Simulation summary

According to r2SCAN with semicore states, an O atom (bonded to 3 In at 2.07 to 2.14 Å) (the higher in coupling of 2 such) in a-InGaO (In:Ga = 3:1) (defect-free quenched configuration #5) (remark: such values missed their lab check; a learned potential made the glass) has a ¹⁷O quadrupole coupling constant (C_Q) of 6.16 MHz. According to HSE06 on r2SCAN geometries, an O atom (bonded to 4 In; 3.31 Å from the defect) at interstitial H (charge +1; as a hydroxyl; nearest metals In at 2.5 Å, In at 2.6 Å, Zn at 2.6 Å, In at 2.7 Å and Zn at 2.7 Å) in amorphous In-Ga-Zn oxide (In:Ga:Zn = 5:1:3) (remark: such values missed their lab check; a learned potential made the glass) has a ¹⁷O quadrupole coupling constant (C_Q) of -1.68 MHz. At the HSE06 on r2SCAN geometries level, an O atom (bonded to 2 In and 1 Ga; 2.53 Å from the defect) at an O vacancy holding two H (charge 0; as two H on metals; the missing O was bonded to 2 Ga and 1 Zn; nearest metals Ga at 1.6 Å, Ga at 2.1 Å, Zn at 2.1 Å, Ga at 3.2 Å and In at 3.5 Å) in amorphous In-Ga-Zn-O (In:Ga:Zn = 10:1:1) (remark: such values missed their lab check; a learned potential made the glass; includes a lasting rearrangement of the glass) shows a ¹⁷O quadrupole coupling constant (C_Q) of 5.57 MHz. At the r²SCAN level, an O atom (bonded to 2 Ga and 1 Zn; 2.87 Å from the defect) at an O vacancy with one H 3.4 Å away (charge +1; as H on metal; the missing O was bonded to 2 Ga and 1 Zn; the metals nearest to the vacant site are Ga at 1.7 Å, Ga at 2.0 Å, Zn at 2.1 Å, Ga at 3.3 Å and Zn at 3.4 Å) in a-GaZnO (Ga:Zn = 2:1) (remark: such values missed their lab check; a learned potential made the glass) shows a ¹⁷O quadrupole coupling constant (C_Q) of 5.44 MHz and an electric-field-gradient (EFG) asymmetry η of 0.48. According to HSE06 on r2SCAN geometries, an O atom (bonded to 2 In and 1 Ga; 1.71 Å from the defect) at interstitial H (charge -1; as a hydroxyl; nearest metals In at 2.5 Å, In at 2.6 Å, Ga at 2.6 Å, In at 2.6 Å and In at 2.8 Å) in amorphous In-Ga-Zn-O (In:Ga:Zn = 3:2:1) (remark: such values missed their lab check; a learned potential made the glass; it may ionize in a larger cell; metals trap two of the electrons, and in HSE06 such forms are almost never as stable as charge +1) has a ¹⁷O quadrupole coupling constant (C_Q) of 4.97 MHz. According to r2SCAN with semicore states, an O atom (bonded to 2 Ga and 1 Zn at 1.82 to 2.00 Å) (the higher in coupling of 2 such) in amorphous In-Ga-Zn-O (In:Ga:Zn = 1:4:1) (defect-free quenched configuration #4) (remark: such values missed their lab check; a learned potential made the glass; the sign means little, as η is near 1) has a ¹⁷O quadrupole coupling constant (C_Q) of 5.07 MHz. According to r2SCAN with semicore states, an O atom (bonded to 3 Ga at 1.86 to 1.90 Å) (the 2nd highest in coupling of 3 such) in a-GaZnO (Ga:Zn = 5:1) (defect-free quenched configuration #7) (remark: such values missed their lab check; a learned potential made the glass) has a ¹⁷O quadrupole coupling constant (C_Q) of 5.65 MHz. At the r2SCAN with semicore states level, an O atom (bonded to 2 Ga and 2 Zn at 1.90 to 2.00 Å) in amorphous Ga-Zn oxide (Ga:Zn = 1:1) (defect-free, quenched sample 4) (remark: such values missed their lab check; a learned potential made the glass) shows a ¹⁷O quadrupole coupling constant (C_Q) of 1.64 MHz. According to LAK on r2SCAN geometries, an O atom (bonded to 4 Zn; 1.67 Å from the defect) at interstitial H (charge +1; as a hydroxyl; nearest metals Zn at 2.3 Å, Zn at 2.4 Å, Zn at 2.5 Å, Zn at 2.5 Å and Zn at 2.8 Å) in a-InZnO (In:Zn = 1:5) (remark: such values missed their lab check; a learned potential made the glass) has a ¹⁷O quadrupole coupling constant (C_Q) of 2.81 MHz. According to LAK on r2SCAN geometries, an O atom (bonded to 2 In, 1 Ga and 1 Zn; 2.73 Å from the defect) at an O vacancy holding one H (charge +1; as H on metal; the missing O was bonded to 2 In and 2 Zn; nearest metals Zn at 2.0 Å, In at 2.1 Å, In at 2.4 Å, Zn at 2.5 Å and Zn at 3.5 Å) in amorphous In-Ga-Zn-O (In:Ga:Zn = 2:1:3) (remark: such values missed their lab check; a learned potential made the glass) has a ¹⁷O quadrupole coupling constant (C_Q) of -1.95 MHz. At the HSE06 on r2SCAN geometries level, an O atom (of a hydroxyl; neighbours Zn at 1.97 Å (which has 4 O), In at 2.17 Å (6 O), In at 2.60 Å (6 O); H at 0.975 Å; 0.98 Å from the defect) at interstitial H (charge -1; as a hydroxyl; nearest metals Zn at 2.4 Å, In at 2.6 Å, Ga at 2.6 Å, In at 2.7 Å and In at 2.9 Å) in amorphous In-Ga-Zn-O (In:Ga:Zn = 3:1:1) (remark: such values missed their lab check; a learned potential made the glass; metals trap two of the electrons, and in HSE06 such forms are almost never as stable as charge +1; includes a lasting rearrangement of the glass) shows a ¹⁷O quadrupole coupling constant (C_Q) of -5.22 MHz and an electric-field-gradient (EFG) asymmetry η of 0.26. According to HSE06 on r2SCAN geometries, an O atom (bonded to 1 In and 3 Zn; 3.32 Å from the defect) at interstitial H (charge +1; as a hydroxyl; nearest metals Zn at 2.4 Å, Ga at 2.5 Å, In at 2.7 Å, In at 2.7 Å and In at 3.0 Å) in amorphous In-Ga-Zn-O (In:Ga:Zn = 5:1:6) (remark: such values missed their lab check; a learned potential made the glass; includes a lasting rearrangement of the glass) has a ¹⁷O quadrupole coupling constant (C_Q) of -3.53 MHz. According to LAK on r2SCAN geometries, an O atom (bonded to 4 In at 2.14 to 2.29 Å) (the higher in coupling of 2 such) in amorphous-phase In₂O₃ (defect-free quenched configuration #5) (remark: such values missed their lab check; a learned potential made the glass) has a ¹⁷O quadrupole coupling constant (C_Q) of 1.94 MHz. According to LAK on r2SCAN geometries, an O atom (bonded to 2 In, 1 Ga and 1 Zn; 3.59 Å from the defect) at an O vacancy (charge +2; the missing O was bonded to 1 In and 2 Ga; nearest metals In at 1.9 Å, Ga at 2.5 Å, Ga at 2.6 Å, Ga at 3.0 Å and Ga at 3.3 Å) in amorphous In-Ga-Zn-O (In:Ga:Zn = 2:3:1) (remark: such values missed their lab check; a learned potential made the glass) has a ¹⁷O quadrupole coupling constant (C_Q) of 4.03 MHz. At the r2SCAN with semicore states level, an O atom (bonded to 4 In at 2.12 to 2.25 Å) in amorphous In-Zn oxide (In:Zn = 2:1) (defect-free, quenched sample 8) (remark: such values missed their lab check; a learned potential made the glass) shows a ¹⁷O quadrupole coupling constant (C_Q) of -2.76 MHz. According to LAK on r2SCAN geometries, an O atom (bonded to 1 Ga and 2 Zn; 3.93 Å from the defect) at interstitial H (charge +1; as a hydroxyl; nearest metals Ga at 2.4 Å, Zn at 2.5 Å, Zn at 2.5 Å, Zn at 2.7 Å and Zn at 2.7 Å) in a-GaZnO (Ga:Zn = 1:2) (remark: such values missed their lab check; a learned potential made the glass; includes a lasting rearrangement of the glass) has a ¹⁷O quadrupole coupling constant (C_Q) of 5.01 MHz. At the HSE06 on r2SCAN geometries level, an O atom (bonded to 1 In and 2 Ga; 2.38 Å from the defect) at an O vacancy holding one H (charge -1; as H on metal; the missing O was bonded to 3 Ga; nearest metals Ga at 1.6 Å, Ga at 1.8 Å, Ga at 2.5 Å, Ga at 3.4 Å and Ga at 3.6 Å) in a-InGaO (In:Ga = 1:5) (remark: such values missed their lab check; a learned potential made the glass; metals trap two of the electrons, and in HSE06 such forms are almost never as stable as charge +1; the sign means little, as η is near 1) shows a ¹⁷O quadrupole coupling constant (C_Q) of 4.78 MHz. According to HSE06 on r2SCAN geometries, an O atom (bonded to 3 In; 2.45 Å from the defect) at an O vacancy holding one H (charge -1; as H on metal; the missing O was bonded to 3 In; nearest metals In at 1.4 Å, In at 2.2 Å, In at 2.6 Å, In at 3.6 Å and Ga at 3.8 Å) in amorphous In-Ga-Zn-O (In:Ga:Zn = 4:1:1) (remark: such values missed their lab check; a learned potential made the glass; metals trap two of the electrons, and in HSE06 such forms are almost never as stable as charge +1; includes a lasting rearrangement of the glass) has a ¹⁷O quadrupole coupling constant (C_Q) of 3.78 MHz. According to HSE06 on r2SCAN geometries, an O atom (bonded to 1 In and 3 Zn; 2.22 Å from the defect) at an O vacancy with one H 2.4 Å away (charge -1; as H on metal; the missing O was bonded to 1 In and 3 Zn; the metals nearest to the vacant site are In at 1.7 Å, Zn at 1.8 Å, Zn at 2.0 Å, Zn at 2.3 Å and In at 3.3 Å) in a-InZnO (In:Zn = 1:3) (remark: such values missed their lab check; a learned potential made the glass; it may ionize in a larger cell; metals trap two of the electrons, and in HSE06 such forms are almost never as stable as charge +1) has a ¹⁷O quadrupole coupling constant (C_Q) of -1.82 MHz. At the HSE06 on r2SCAN geometries level, an O atom (bonded to 2 In and 2 Zn; 2.64 Å from the defect) at an O vacancy (charge +2; the missing O was bonded to 1 In and 3 Zn; nearest metals In at 1.9 Å, Zn at 2.2 Å, Zn at 2.6 Å, Zn at 3.0 Å and Zn at 3.3 Å) in a-InZnO (In:Zn = 1:1) (remark: such values missed their lab check; a learned potential made the glass; includes a lasting rearrangement of the glass; the sign means little, as η is near 1) shows a ¹⁷O quadrupole coupling constant (C_Q) of -2.10 MHz. According to r²SCAN, an O atom (bonded to 2 Ga; 3.88 Å from the defect) at interstitial H (charge -1; as H on metal; nearest metals Ga at 1.5 Å, Ga at 2.6 Å, Ga at 3.4 Å, Ga at 3.4 Å and Ga at 3.5 Å) in amorphous-phase Ga₂O₃ (remark: such values missed their lab check; a learned potential made the glass; usually not the lowest form at this charge) has a ¹⁷O quadrupole coupling constant (C_Q) of -6.58 MHz and an electric-field-gradient (EFG) asymmetry η of 0.33. According to LAK on r2SCAN geometries, an O atom (bonded to 3 In and 1 Ga; 2.38 Å from the defect) at an O vacancy holding one H (charge +1; as H on metal; the missing O was bonded to 2 In and 1 Ga; nearest metals Ga at 2.0 Å, In at 2.1 Å, In at 2.2 Å, In at 3.4 Å and In at 3.6 Å) in a-InGaO (In:Ga = 2:1) (remark: such values missed their lab check; a learned potential made the glass; includes a lasting rearrangement of the glass) has a ¹⁷O quadrupole coupling constant (C_Q) of 1.69 MHz. According to LAK on r2SCAN geometries, an O atom (neighbours Ga at 1.81 Å (which has 4 O), Ga at 1.92 Å (5 O), In at 2.22 Å (5 O); 3.31 Å from the defect) at an O vacancy holding one H (charge -1; as H on metal; the missing O was bonded to 3 In and 1 Ga; nearest metals Ga at 1.5 Å, In at 2.4 Å, In at 2.4 Å, In at 2.5 Å and Ga at 3.6 Å) in a-InGaO (In:Ga = 1:1) (remark: such values missed their lab check; a learned potential made the glass; it may ionize in a larger cell; metals trap two of the electrons, and in HSE06 such forms are almost never as stable as charge +1; the sign means little, as η is near 1) has a ¹⁷O quadrupole coupling constant (C_Q) of -5.17 MHz and an electric-field-gradient (EFG) asymmetry η of 0.98. At the HSE06 on r2SCAN geometries level, an O atom (bonded to 2 In and 1 Zn; 3.21 Å from the defect) at an O vacancy (charge +2; the missing O was bonded to 3 In; nearest metals In at 2.3 Å, In at 2.5 Å, In at 3.0 Å, In at 3.6 Å and In at 3.7 Å) in a-InZnO (In:Zn = 5:1) (remark: such values missed their lab check; a learned potential made the glass; includes a lasting rearrangement of the glass) shows a ¹⁷O quadrupole coupling constant (C_Q) of 4.03 MHz. At the r²SCAN level, an O atom (bonded to 2 In, 1 Ga and 1 Zn; 3.50 Å from the defect) at an O vacancy holding one H (charge -1; as H on metal; the missing O was bonded to 3 In and 1 Ga; nearest metals Ga at 1.8 Å, In at 2.2 Å, In at 2.4 Å, In at 2.5 Å and Ga at 3.4 Å) in amorphous In-Ga-Zn-O (In:Ga:Zn = 2:1:2) (remark: such values missed their lab check; a learned potential made the glass; it may ionize in a larger cell; metals trap two of the electrons, and in HSE06 such forms are almost never as stable as charge +1) shows a ¹⁷O quadrupole coupling constant (C_Q) of 1.69 MHz and an electric-field-gradient (EFG) asymmetry η of 0.36. At the r²SCAN level, an O atom (bonded to 2 In, 1 Ga and 1 Zn; 3.14 Å from the defect) at interstitial H (charge -1; as a hydroxyl; nearest metals Zn at 2.4 Å, Zn at 2.5 Å, Ga at 2.9 Å, Ga at 3.2 Å and In at 3.3 Å) in amorphous In-Ga-Zn-O (In:Ga:Zn = 3:1:2) (remark: such values missed their lab check; a learned potential made the glass; it may ionize in a larger cell; metals trap two of the electrons, and in HSE06 such forms are almost never as stable as charge +1; includes a lasting rearrangement of the glass) shows a ¹⁷O quadrupole coupling constant (C_Q) of -2.43 MHz and an electric-field-gradient (EFG) asymmetry η of 0.72. At the r²SCAN level, an O atom (bonded to 2 Ga and 1 Zn; 3.72 Å from the defect) at an O vacancy holding one H (charge +1; as H on metal; the missing O was bonded to 1 In, 1 Ga and 1 Zn; nearest metals Ga at 1.8 Å, Zn at 2.3 Å, In at 2.6 Å, Ga at 3.2 Å and Zn at 3.3 Å) in amorphous In-Ga-Zn-O (In:Ga:Zn = 1:2:1) (remark: such values missed their lab check; a learned potential made the glass) shows a ¹⁷O quadrupole coupling constant (C_Q) of 5.53 MHz and an electric-field-gradient (EFG) asymmetry η of 0.47. At the r2SCAN with semicore states level, an O atom (bonded to 2 In and 2 Zn at 1.95 to 2.59 Å) in amorphous In-Ga-Zn-O (In:Ga:Zn = 1:3:2) (defect-free quenched configuration #6) (remark: such values missed their lab check; a learned potential made the glass) shows a ¹⁷O quadrupole coupling constant (C_Q) of 4.06 MHz. At the HSE06 on r2SCAN geometries level, an O atom (bonded to 2 In and 2 Ga; 3.02 Å from the defect) at interstitial H (charge -1; as H on metal; nearest metals In at 1.9 Å, In at 2.0 Å, Ga at 3.2 Å, Ga at 3.2 Å and In at 3.5 Å) in a-InGaO (In:Ga = 1:2) (remark: such values missed their lab check; a learned potential made the glass; usually not the lowest form at this charge; includes a lasting rearrangement of the glass) shows a ¹⁷O quadrupole coupling constant (C_Q) of 2.50 MHz. At the LAK on r2SCAN geometries level, an O atom (bonded to 2 In and 2 Zn; 2.88 Å from the defect) at interstitial H (charge -1; as H on metal; nearest metals Zn at 1.7 Å, Zn at 1.8 Å, In at 2.9 Å, Zn at 3.0 Å and Zn at 3.2 Å) in a-InZnO (In:Zn = 1:2) (remark: such values missed their lab check; a learned potential made the glass; usually not the lowest form at this charge) shows a ¹⁷O quadrupole coupling constant (C_Q) of 2.47 MHz. According to LAK on r2SCAN geometries, an O atom (bonded to 3 In; 2.24 Å from the defect) at an O vacancy with one H 4.0 Å away (charge -1; as H on metal; the missing O was bonded to 2 In and 1 Ga; the metals nearest to the vacant site are Zn at 1.7 Å, In at 2.0 Å, In at 2.5 Å, Zn at 3.0 Å and Ga at 3.5 Å) in InGaZnO₄ (amorphous, quench rate = 270 K/ps) (remark: such values missed their lab check; a learned potential made the glass; it may ionize in a larger cell; metals trap two of the electrons, and in HSE06 such forms are almost never as stable as charge +1) has a ¹⁷O quadrupole coupling constant (C_Q) of 5.22 MHz. According to HSE06 on r2SCAN geometries, an O atom (bonded to 1 In and 3 Zn; 3.12 Å from the defect) at an O vacancy holding two H (charge +2; as one H on metal and a hydroxyl; the missing O was bonded to 2 In and 2 Zn; nearest metals Zn at 1.9 Å, In at 2.2 Å, In at 2.5 Å, Zn at 2.6 Å and Ga at 3.3 Å) in amorphous In-Ga-Zn-O (In:Ga:Zn = 1:1:2) (remark: such values missed their lab check; a learned potential made the glass) has a ¹⁷O quadrupole coupling constant (C_Q) of -1.10 MHz.